{"formula": "BaRhAg₂In₄ intermetallic", "sg": "R-3m, rhombohedral", "xc": "r2SCAN", "computed bandgap [eV]": 0.00}